r²SCAN + spin-orbit coupling predicts that LiPaSeS2 (P21/m, no. 11) has a VB spin splitting of 0.00 meV, a VB spin-splitting coefficient α of 0.00 eV Å, a conduction-electron spin splitting of 0.00 meV and a spin-splitting parameter α of the conduction band of 0.00 eV Å.